| formula | case | functional | remark | result |
|---|---|---|---|---|
| ZnO (space group P63mc) with 1.39% Sc occupancy of the Zn sites (5.9×10²⁰ Sc atoms per cm³) | neutral dopants in a periodic supercell, undoped r2SCAN lattice parameters, without SOC | LAK on r2SCAN geometries | not checked against measurements | Ω$_{cell}$ × rms electron–dopant matrix element M$_{kk}$′ for k and k′ 0.40 Å⁻¹ apart at 0.54 eV from the band edge 22 eV Å³ |
| InAs (F-43m) with Sb on 6.25% of the As sites (1.1×10²¹ cm⁻³) | periodic array of neutral dopants, at the undoped r2SCAN+rVV10 lattice, no spin-orbit coupling | HSE06 on r2SCAN geometries | not checked against measurements | Ω$_{cell}$ × rms electron–dopant matrix element M$_{kk}$′ for k and k′ 1.03 Å⁻¹ apart at 1.19 eV from the band edge 48 eV Å³ |
| MgZnO2 (Pmc21) with Si on 3.12% of the Mg sites (6.6×10²⁰ cm⁻³) | ordered alloy, periodic array of neutral dopants, at the undoped r2SCAN lattice, no spin-orbit coupling | TASK on r2SCAN geometries | not checked against measurements | Ω$_{cell}$ × rms electron–dopant matrix element M$_{kk}$′ for k and k′ 0.56 Å⁻¹ apart at 0.78 eV from the band edge 130 eV Å³ |
| 2H-phase WS$_2$ (P63/mmc) with 6.25% substitution of Se for S (dopant density 2.3×10²¹ cm⁻³) | bulk layered material, ordered neutral dopants, lattice constants fixed at pristine r2SCAN+rVV10 values, SOC neglected | HSE06 on r2SCAN+rVV10 geometries | not checked against measurements | Ω$_{cell}$ × rms electron–dopant matrix element M$_{kk}$′ for k and k′ 1.14 Å⁻¹ apart at 0.01 eV from the band edge 5 eV Å³ |